DFT results

Calculations on SnPb2TeO4Br2 (Amm2) with rVV10 (remark: doubtful: it includes the strain energy of another functional's geometry) yield a mixing energy relative to Pb3TeO4Br2 and Sn3TeO4Br2 in the Amm2 structure of -18.62 meV atom⁻¹.